DFT results

Crystal	Symmetry	Functional	Remark	Maximum phonon frequency without LO-TO splitting [cm⁻¹]	Phonon zero-point energy [eV per atom]	Vibrational entropy S_vib(298 K), per mol f.u. [J/(mol K)]
hexagonal zirconium bromide ZrBr3	P63/mcm	rev-vdW-DF2	has imaginary modes; open d shells are described poorly without a U	247	0.022	174.9